{"formula": "CoNiSi2", "sg": "P2_1, #4", "case": "+1% uniaxial strain along [001]", "xc": "DFT-PBE", "lattice parameter along the a axis [Å]": 4.444, "b-axis length [Å]": 4.451, "lattice parameter c [Å]": 4.513, "crystal density [g cm⁻³]": 6.465, "avg. NN distance rNN [Å]": 2.341, "shortest Si–neighbor distance in the first coordination shell [Å]": 2.323}